gas-phase reaction PBr → P + Br by a collision-limit estimate on r²SCAN-D4//PBE0-D3(BJ) (remark: not checked against measurements) → log10 k_∞ (s⁻¹), upper bound, 200 °C -17.0, log10 k_∞ (s⁻¹), upper bound, 300 °C -11.5, log10 k_∞ (s⁻¹), upper bound, 400 °C -7.6
HCOOH(ads) → COOH(ads) + H(ads) on Mo(110) at a Cl precoverage of 5.3 nm⁻², 1.12 nm² cell by optB88-vdW//rev-vdW-DF2 (remark: not checked against measurements; the layer rearranges into a higher form than its reference, and a lower one may exist) → ΔE_r (each adsorbed species calculated separately) -0.45 eV
clean m-HfO2(-111), one impact of a neutral 5 eV O atom, incident along the normal, on a line that passes 0.80 Å from O 1.2 Å below the top and 1.59 Å from Hf 1.2 Å below the top, slab at 0 K, depths below the host's highest atom, negative above it by r²SCAN molecular dynamics (remark: the total energy wasn't well conserved; one trajectory, not a mean) → E_k(slab) after 46.1 fs 3.10 eV, E_k(slab) after 70.5 fs 2.88 eV, E_k(slab) after 94.2 fs 2.01 eV, E_k(slab) after 133 fs 3.31 eV, E_k(slab) after 201.3 fs 2.77 eV, E_k(slab) after 237 fs 3.36 eV
a-Si3N4 with an areal density of 4.3 per nm² for NH2 and 4.3 per nm² for NH, reaction [C2H4S2]H* + HfCl4 → [C2H4S2]HfCl3* + HCl at a full inhibitor layer of 1,2-ethanedithiol (bound by ethanedithiol + NH2* → C2H5S2* + NH3; 3.4 per nm²), 1.16 nm² cell, gas at 10 Pa by transition-state theory on ωB97M-V//r²SCAN+rVV10 (remark: not checked against measurements; its edge-sharing tetrahedra may be unusually reactive; one patch of a glass that a learned potential made; the reference layer relaxed to a lower form; the slab has a lower form; with estimated vibrations) → Arrhenius activation energy for reaction from the adsorbed state (250 °C) 1.18 eV, log10 of the rate constant from the adsorbed state in s⁻¹ at 250 °C 1.8, common logarithm of the rate coefficient for the reverse process (per second) at 250 °C 12.5, log10 of the reaction probability at 250 °C -3.8
GeCl(NH2) + Cl⁺ + 2e⁻ channel in the electron ionization of gas-phase GeCl2(NH2) by r²SCAN-D4//ωB97X-D3(BJ) (remark: not checked against measurements) → thermochemical reaction threshold ΔE(0 K) 15.17 eV
anatase TiO2 [I41/amd, tetragonal], Ni at an interstitial site (Ni_i), with the pure elements as reservoirs by r²SCAN with HSE06 band edges (remark: a lower state may be missing; not checked against measurements) → formation energy with the Fermi level at midgap -1.18 eV, energetically most favorable charge state, Fermi level halfway between VBM and CBM 2 e
free pair of neutral indium and lead atoms, lowest electronic state found, classical scattering by the repulsive part of the potential, by centre-of-mass energy by scalar-relativistic PBE0 (remark: not checked against measurements) → diffusion cross section at 100 eV 5.88 Å², diffusion cross section at 300 eV 3.91 Å², diffusion cross section at 1000 eV 2.26 Å², diffusion cross section at 3000 eV 1.27 Å²
the gas-phase ion-pair formation e⁻ + tBu → Me2C=CH2⁺ + H⁻ + e⁻, parent molecule: tert-butyl radical by r²SCAN-D4//ωB97X-D3(BJ) (remark: not checked against measurements) → thermochemical reaction threshold ΔE(0 K) 9.80 eV
gas-phase dissociation Zr(SiH3)(OMe)3⁺ → Zr(OMe)3⁺ + SiH3 by ωB97M-V//ωB97X-D3(BJ) (remark: not checked against measurements) → dissociation energy (T = 0 K) 0.79 eV
amorphous InGaZnO_x (In/Ga/Zn molar ratio 10/1/1), O atom (bonded to 3 In; 3.54 Å from the defect) at an O vacancy (charge +2; the missing O was bonded to 4 In; nearest metals In at 2.3 Å, In at 2.4 Å, In at 2.4 Å, In at 2.8 Å and In at 3.4 Å) by HSE06 on r²SCAN geometries (remark: such values missed their lab check; a learned potential made the glass; the sign means little, as η is near 1) → electric quadrupole coupling constant C_Q of the O-17 nucleus -2.64 MHz
the gas-phase reaction Pb(OEt)2 → PbH(OEt) + MeCHO by ωB97M-V//PBE0-D3(BJ) (remark: not checked against measurements) → heat of reaction at 298 K (ΔH, negative if exothermic) 120.8 kJ mol⁻¹, ΔG (298 K, 1 bar) 69 kJ mol⁻¹, ΔG (500 K, 1 bar) 31 kJ mol⁻¹, ΔG (700 K, 1 bar) -7 kJ mol⁻¹
α-quartz SiO2, Si-site Au (Au_Si), charge 0, spin 1/2, about C1 symmetry, nucleus: Si with 4 O at 1.60 to 1.65 Å, 4.81 Å from the atom with the most spin by HSE06 (remark: the isotropic part lacks core polarization) → smallest-magnitude principal value of the ²⁹Si hyperfine tensor 13.9 MHz, ²⁹Si hyperfine parameter A_2 (principal values ordered by magnitude) 15.0 MHz, silicon-29 hyperfine interaction along the principal axis of strongest coupling 15.1 MHz
O_S in a penta-PdS2 single layer without substrate by dielectric-dependent range-separated hybrid r²SCAN (remark: a charge is only barely stable; such values missed their lab check) → acceptor ionization energy (0/1−) 2.66 eV, (0/1−) charge transition level below the CBM 0.09 eV, ε(0/-1) − E_vac -3.86 eV
amorphous InGaZnO_x (In/Ga/Zn molar ratio 1/1/2), Zn atom (neighbours O at 1.93, 1.96, 2.00 and 2.02 Å; nearest metal Zn at 2.92 Å; 3.73 Å from the defect) at interstitial H (charge +1; as a hydroxyl; nearest metals Zn at 2.2 Å, Zn at 2.4 Å, Zn at 2.5 Å, Ga at 2.5 Å and In at 2.7 Å) by r²SCAN ΔSCF (remark: not checked against measurements; a learned potential made the glass; without the cell's charged background, about 0.2 eV higher per unit of positive charge) → Zn 2p binding energy relative to the average for zinc in the defect-free film 0.55 eV
solution-phase equilibrium C2H3N3 + [Sn(H2O)5]²⁺ ⇌ [Sn(C2H3N3)(H2O)3]²⁺ + 2 H2O (solvent: water), ligand, in any protonation state: 1,2,4-triazole by ωB97M-V/SMD//B3LYP-D4 with 12 explicit outer waters (remark: this method missed its lab check; the method's mean absolute error on like measurements is 1.8 log units) → decadic logarithm of the complexation constant at 25 °C 1.1, Δ_rG° at 25 °C -6.6 kJ mol⁻¹
GaN with 8.33% cation-site Er doping in the layered-hexagonal (h-BN-type) phase, layers held planar, stress-free, one quasi-random Ga44Er4N48 cell by r2SCAN (remark: not checked against measurements) → ΔE relative to wurtzite 423.6 meV per formula unit
amorphous ternary oxide containing gallium and zinc in a mole ratio of 1 to 2, Zn atom (bonded to 4 O; 3.96 Å from the defect) at interstitial H (charge -1; as H on metal; nearest metals Zn at 1.6 Å, Zn at 1.8 Å, Zn at 2.8 Å, Zn at 3.2 Å and Ga at 3.3 Å) by r2SCAN (remark: not checked against measurements; a learned potential made the glass; usually not the lowest form at this charge; includes a lasting rearrangement of the glass; without the cell's charged background, about 0.2 eV higher per unit of positive charge; with the core hole its sign may differ) → Zn 1s XPS binding energy shift (initial-state approximation) referenced to the mean of all Zn sites in the defect-free film -0.02 eV, initial-state Zn 1s core-level shift (CLS) from the same atom's binding energy in the pristine structure 0.06 eV
monoclinic HfO2, space group P21/c, with Ca on 6.25% and Mo on 6.25% of cation sites, stress-free, one quasi-random Hf28Ca2Mo2O64 cell by LDA (remark: not checked against measurements) → energy referenced to the polar Pca21 structure -36.6 meV per formula unit
amorphous ternary oxide containing indium and zinc in a mole ratio of 1 to 1, O atom (bonded to 1 In and 3 Zn; 2.89 Å from the defect) at interstitial H (charge +1; as a hydroxyl; nearest metals Zn at 2.5 Å, Zn at 2.5 Å, In at 2.8 Å, In at 2.9 Å and In at 3.1 Å) by r2SCAN (remark: not checked against measurements; a learned potential made the glass; without the cell's charged background, about 0.2 eV higher per unit of positive charge; with the core hole its sign may differ) → O 1s XPS binding energy shift (initial-state approximation) referenced to the mean of all O sites in the defect-free film 0.20 eV, initial-state O 1s core-level shift (CLS) from the same atom's binding energy in the pristine structure 0.19 eV
amorphous Si42C10O64 cell representing H-free SiOC with 9 at.% C, one CH4 molecule, at one cell's bottleneck, in a ring of 9 Si and 9 O atoms, centred 2.44 Å from the nearest atom of the undisturbed glass, closest contact H to O 2.21 Å by rev-vdW-DF2 on r²SCAN+rVV10 geometries (remark: not checked against measurements; the glass is a bond-switching model) → energy barrier for permeation from the gas phase to the highest saddle point on the most favourable path through the glass 0.79 eV, E_a for diffusion (highest transition state on the easiest route through the glass vs. the most stable site) 1.13 eV
low-density a-InGaZnO4 model with ρ = 4.75 g·cm⁻³, O atom (bonded to 2 In, 1 Ga and 1 Zn; 3.20 Å from the defect) at interstitial H (charge +1; as a hydroxyl; nearest metals Zn at 2.5 Å, In at 2.6 Å, Zn at 2.6 Å, In at 2.8 Å and In at 3.0 Å) by HSE06 on r²SCAN geometries (remark: such values missed their lab check; a learned potential made the glass) → electric quadrupole coupling constant C_Q of the O-17 nucleus -1.74 MHz
the gas-phase reaction Al(iPrCp)3 → Al(iPrCp)2 + iPrCp by a collision-limit estimate on r²SCAN-D4//PBE0-D3(BJ) (remark: not checked against measurements) → log10 k_∞ (s⁻¹), upper bound, 200 °C -6.4, log10 k_∞ (s⁻¹), upper bound, 300 °C -1.5, log10 k_∞ (s⁻¹), upper bound, 400 °C 2.0
free pair of neutral nitrogen and titanium atoms, lowest electronic state found, relative to the separate atoms by scalar-relativistic CCSD(T) (remark: not checked against measurements) → V(r = 1.4 Å) -3.724 eV
cyclo[CCCH2CH2CHCHCH2CH]_ads → cyclo[CCCH2CH2CCHCH2CH]_ads + H_ads at the ruthenium (0001) surface by harmonic transition-state theory on r²SCAN+rVV10//rev-vdW-DF2 (remark: the same calculation in rev-vdW-DF2 missed its lab check on barriers) → log10(k_f/s⁻¹) at 200 °C 10.8, log10(k_f/s⁻¹) at 300 °C 11.3, log10(k_f/s⁻¹) at 400 °C 11.6, base-10 logarithm of the per-site reverse rate constant in s⁻¹ at 300 °C and unit coverages 8.7
gaseous GaF2Cl, name: chlorodifluorogallium by ωB97M-V without VV10//ωB97X-D3(BJ) → μ 1.11 D
reaction RuCp2* → Ru(Cp)* + (Cp)* on Al-terminated RuAl(100) by harmonic transition-state theory on r²SCAN+rVV10//rev-vdW-DF2 (remark: the same calculation in rev-vdW-DF2 missed its lab check on barriers; the saddle is mainly another motion than the bond's breaking) → log10(k_f/s⁻¹) at 200 °C -7.5, log10(k_f/s⁻¹) at 300 °C -4.1, log10(k_f/s⁻¹) at 400 °C -1.8, base-10 logarithm of the per-site reverse rate constant in s⁻¹ at 300 °C and unit coverages -19.2, log10 of the reactive sticking coefficient at 300 °C -15.1
gaseous YO(OH), name: hydroxooxoyttrium by ωB97M-V//ωB97X-D3(BJ) → O(2p) character of the hole left by vertical ionisation 84 %, Y(4d) character of the hole left by vertical ionisation 4 %, contribution from outside the free atoms' occupied shells to the orbital emptied by vertical ionisation 7 %, RMS radius of the orbital vacated by vertical ionization 1.3 Å
gas-phase reaction HfH2F⁻ → HfHF⁻ + H by ωB97M-V//ωB97X-D3(BJ) (remark: not checked against measurements) → dissociation energy (T = 0 K) 3.12 eV
F-decorated O vacancy near the interface of amorphous Al2O3 on amorphous In3GaZn2O8, 0.6 Å into the amorphous In3GaZn2O8 from interface 2 by HSE06 (remark: one site in one model; shallow levels aren't counted) → stable charge state q for any E_F in the a-In3GaZn2O8 gap 1 e
free pair of neutral zinc and tellurium atoms, lowest electronic state found by scalar-relativistic r²SCAN → highest occupied one-electron energy level at an internuclear separation of 1.3 Å -6.89 eV, highest occupied one-electron energy level at an internuclear separation of 1.4 Å -6.63 eV, highest occupied one-electron energy level at an internuclear separation of 1.5 Å -6.42 eV, highest occupied one-electron energy level at an internuclear separation of 1.6 Å -6.24 eV, highest occupied one-electron energy level at an internuclear separation of 1.8 Å -5.93 eV, highest occupied one-electron energy level at an internuclear separation of 2 Å -5.67 eV
Pt [Fm-3m, cubic], sulfur replacing platinum at the intrinsic stacking fault on the (111) plane by r2SCAN → net atomic charge of S from Bader analysis, site nearest the fault plane -0.07 e, nearest-neighbour distance of S at the site closest to the fault plane 2.233 Å, Bader charge on S in the bulk-like region far from the fault -0.04 e, d_NN(S) far from the fault 2.337 Å, relaxation volume Ω_rel in the bulk-like region distant from the fault 2.7 Å³
one rhodium atom adsorbed on the (211) surface of rhodium already carrying 23.4 silicon atoms per square nanometer, 1.07 nm² cell by r²SCAN+rVV10//rev-vdW-DF2 (remark: the same calculation in rev-vdW-DF2 missed its lab check on clean surfaces; the surface itself rearranges; the layer rearranges into a lower form than its reference; an adsorbed state may be short-lived; the layer has a lower arrangement that the search missed; the slab's lower magnetic state isn't used) → formation energy with respect to Rh(s) -1.54 eV, ΔE_ads relative to the clean surface (positive = weaker adsorption) -1.94 eV